formula & case & theory & result \\
\hline
gaseous MoCl5(SMe2) & - & PBE0-D3(BJ) & electric dipole moment 5.44 D; ε_HOMO -7.29 eV; theoretical energy difference between the LUMO and the HOMO 2.48 eV; zero-point energy (ZPE) 222.3 kJ/mol; standard-state entropy at 298 K 520 J/(mol K); harmonic frequency of the strongest IR band 396 cm^-1 \\
gaseous BiCl2(OEt) & - & PBE0-D3(BJ) & electric dipole moment 2.69 D; ε_HOMO -8.16 eV; theoretical energy difference between the LUMO and the HOMO 6.31 eV; zero-point energy (ZPE) 189.0 kJ/mol; standard-state entropy at 298 K 413 J/(mol K); harmonic frequency of the strongest IR band 1084 cm^-1 \\
gaseous Se2 & name: diselenium & ωB97M-V without VV10//ωB97X-D3(BJ) & μ 0.00 D \\
gaseous ZnMe(CH2tBu) & - & PBE0-D3(BJ) & electric dipole moment 0.26 D; ε_HOMO -6.83 eV; theoretical energy difference between the LUMO and the HOMO 6.48 eV; zero-point energy (ZPE) 482.2 kJ/mol; standard-state entropy at 298 K 424 J/(mol K); harmonic frequency of the strongest IR band 3114 cm^-1 \\